DFT results

1. LiSiNO (No. 160): PBEsol (remark: without LO-TO splitting) ω_max(Γ) 1020 cm⁻¹
2. CaAuAs (P63mc), on the lattice of CaAuSb: BEEF-vdW (remark: doubtful; without LO-TO splitting) ω_max(Γ) 181 cm⁻¹
3. Na2LaBiTe4 (P2/m): PBEsol (remark: without LO-TO splitting) ω_max(Γ) 152 cm⁻¹
4. Mg6NiPtPd4 intermetallic (No. 139): MACE-MPA-0 (machine-learned potential) (remark: doubtful: it relaxed to a cell whose proportions differ from the given one's by over 8%; without LO-TO splitting) ω_max(Γ) 284 cm⁻¹